Ag6GeO4(SeO4) (I4_1/amd, #141) by r2SCAN meta-GGA -> magnetic moment 0.0 Bohr magnetons per atom
Zr5NiSb9 (P4/n), (001) surface by PET-MAD -> E_ads(H2, molecular) (MLIP energies and geometries) -0.20 eV